Q: What does r²SCAN+D3(BJ)-ATM give for the point defect V(S)^{0} in InSc2S4 (space group No. 141) (28-site supercell)?
A: The electronic DOS in a window of about ±0.4 eV centered on the Fermi energy is 0.353 states/eV per atom.

Task: estimate the r2SCAN meta-GGA result for WTaCN(11-20) surface (space group No. 187) (film thickness 7.3 Å).
Answer: γ_surf 3.36 J/m^2

Task: estimate the DFT (PBEsol) result for AgAuMgSr(11-20) surface (space group No. 160) (film thickness 7.0 Å).
Answer: γ_surf 0.80 J/m^2

Q: What does TASK give for a neutral Zr vacancy in ZrMoSi4C6 (space group Pmm2) (48-atom cell)?
A: The electronic DOS in a window of about ±0.4 eV centered on the Fermi energy is 0.169 states/eV per atom.

Task: estimate the HSE06 hybrid DFT result for Cu4CaP2(001) surface (space group No. 136) (film thickness 3.7 Å).
Answer: calculated band gap 1.11 eV

Q: What does PET-OMat-S (machine-learned potential) give for Mg3VRh4 (space group R-3m)?
A: The lowest optical phonon frequency at Γ (imaginary shown as negative) is 115.5 1/cm.

Task: estimate the AM05 result for the point defect V(Pt)^{0} (site 2 of 2) in Al2CuPt2MnTi2 (space group No. 115) (supercell size: 32 atoms, reference: pure elements) (remark: doubtful: it includes the strain energy of another functional's geometry).
Answer: energy of formation 2.86 eV

Task: estimate the v2-sregTM result for a slab model of the (001) surface of Sc2YTe4 (thickness t ≈ 13 Å (ordered-cell indices), Se substitution at the outermost Te sites).
Answer: electronic DOS in a window of about ±0.2 eV centered on the Fermi energy 0.567 states/eV per atom

Task: estimate the r²SCAN+D3(BJ)+SOC result for SrTeF6 (space group C2/m).
Answer: mean atomic volume 20.9 Å³/atom

Task: estimate the DFT (PBEsol) result for the point defect Ge(As) in CdSrCs2As2 (space group No. 115) (substituted fraction x = 1/16).
Answer: energy of substitution 1.72 eV

Task: estimate the PET-OMat-S+D3(BJ) (machine-learned potential) result for RuFe5Ti3Si2Ge (space group No. 8).
Answer: ΔHf -0.73 eV atom⁻¹

Task: estimate the r2SCAN meta-GGA result for the (11-20) surface of Ru5Ni3 (space group P3m1) (4.0 Å film).
Answer: electronic DOS in a window of about ±0.2 eV centered on the Fermi energy 1.100 states/eV per atom, degree of spin polarisation around EF -18.39 % and maximum site-projected spin moment 0.914 μ_B

Q: What does r²SCAN+SOC give for As substituting for Au in Au (space group Fm-3m) (1 in 27)?
A: The electronic DOS in a window of about ±0.4 eV centered on the Fermi energy is 0.273 states/eV per atom.

Task: estimate the r2SCAN meta-GGA result for the point defect Ca(Al)^{0} (site 2 of 3) in Al9YCa2 (space group No. 166) (48-site supercell).
Answer: electronic DOS in a window of about ±0.4 eV centered on the Fermi energy 0.396 states/eV per atom

Task: estimate the HSE06 hybrid DFT result for the point defect V(Mg)^{0} (site 2 of 3) in NiCrMg6O8 (space group No. 123) (32-site supercell).
Answer: electronic DOS in a window of about ±0.4 eV centered on the Fermi energy 0.000 states/eV per atom, total spin moment per cell 10 μ_B and maximum site-projected spin moment 2.650 μ_B

Task: estimate the r²SCAN+D4+SOC result for BeK2Rb2As2 (space group No. 166).
Answer: calculated Eg^dir 1.122 eV

Q: What does r2SCAN meta-GGA give for the point defect V(W)^{0} (next to 6 Ta and 2 Ti) in W6Ta5Ti (space group No. 12) (supercell size: 24 atoms, reference: pure elements)?
A: The energy of formation is 3.17 eV.

Task: estimate the HSE06 hybrid DFT result for the point defect Ba(Sr) (next to 6 Au and 12 Pd) in Au5Pd5Sr2 (space group No. 47) (substituted fraction x = 1/4) (remark: doubtful: it includes the strain energy of another functional's geometry).
Answer: energy of substitution -0.09 eV

Task: estimate the DFT (PBEsol) result for TaHf2Ge6(001) surface (space group No. 21) (film thickness 6.9 Å) (remark: doubtful).
Answer: electronic DOS in a window of about ±0.2 eV centered on the Fermi energy 0.659 states/eV per atom

Q: What does r²SCAN-L give for a neutral La vacancy in LaIr2Zn2B (space group P4/mmm) (24-atom cell)?
A: The electronic DOS in a window of about ±0.4 eV centered on the Fermi energy is 0.357 states/eV per atom.

Task: estimate the r2SCAN meta-GGA result for AuNiY(001) surface (space group No. 14) (film thickness 3.4 Å).
Answer: nearest-neighbor distance averaged over all atoms 2.546 Å, vertical distance between the film's topmost and bottommost nuclei 2.328 Å and smallest interatomic separation 2.348 Å

Task: estimate the r2SCAN meta-GGA result for Cu3Sb (space group Pm-3m).
Answer: electronic DOS in a window of about ±0.4 eV centered on the Fermi energy 0.282 states/eV per atom

Task: estimate the DFT (PBEsol) result for MoTa3 (space group No. 129).
Answer: electronic DOS in a window of about ±0.4 eV centered on the Fermi energy 1.073 states/eV per atom

Task: estimate the r2SCAN meta-GGA result for Ag4Au (space group No. 166).
Answer: cell length a 2.888 Å, lattice parameter c 35.94 Å, calculated density 12.06 g/cm³, nearest-neighbor distance averaged over all atoms 2.888 Å and smallest interatomic separation 2.888 Å